- oxygen vacancy (V_O) close to the interface between amorphous HfO<sub>2</sub> and amorphous In<sub>2</sub>O<sub>3</sub>, 0.6 Å into the amorphous In2O3 from interface 1: TASK (remark: one site in one model; the glass itself may hold the carrier; includes a wider rearrangement of the stack; a lower structure may be missing; the same calculation in HSE06 missed its lab check) transition level above valence band of amorphous In2O3 (+2/0) 1.95 eV